Calculated properties

Calculations on a (11-1)-oriented fergusonite holmium niobate surface (terminated by O over Ho) with r2SCAN (remark: 4f levels left out) yield a direction-averaged surface stress (tensile positive) of 1.2 N/m.
With r2SCAN, we obtain for a (010)-oriented Cu3PSe2S2 surface (Pmn2_1, orthorhombic) (terminated by Cu2S2 over CuPSe) a direction-averaged surface stress (tensile positive) of -0.1 N/m.
With r2SCAN, we obtain for the (20-1) facet of Ba-Zn compound BaZn2 (C2/c, monoclinic) (terminated by Zn over Ba) a direction-averaged surface stress (tensile positive) of 0.9 N/m.
Calculations on a (110)-oriented Co(BF4)F surface (C2/c, monoclinic) (terminated by F over BF) with r2SCAN+U yield a direction-averaged surface stress (tensile positive) of 0.2 N/m.
Calculations on the (112) facet of Sr-Au-Ga-Al compound Sr2Au3GaAl4 (P-4m2, tetragonal) (terminated by AuAl over Sr2AuGaAl2) with r2SCAN yield a direction-averaged surface stress (tensile positive) of 0.9 N/m.
With r2SCAN, we obtain for the (100) facet of lutetium zinc oxide Lu2ZnO4 (C2/m, monoclinic) (terminated by O over O and Lu) a direction-averaged surface stress (tensile positive) of 2.3 N/m.
Calculations on the (001) facet of manganese nitride Mn6N (C2/m, monoclinic) (terminated by a half-occupied layer of N over 3 Mn) with r2SCAN yield a direction-averaged surface stress (tensile positive) of 1.1 N/m.
Calculations on the (110) surface of Y3InO (Pm-3m) (ending in half a plane of Y over YInO) with r2SCAN yield a direction-averaged surface stress (tensile positive) of 0.7 N/m.